Calculated properties

r²SCAN run on palladium (Pd) in Fm-3m, F trapped at a vacancy, F coordinated by 12 Pd (remark: not checked against measurements; run without spin, though r2SCAN would give the crystal moments) finished: interstitial F–vacancy binding energy without zero-point correction (positive = attractive) = 2.29 eV, interstitial F–vacancy binding energy including zero-point energy (positive = attractive) = 2.33 eV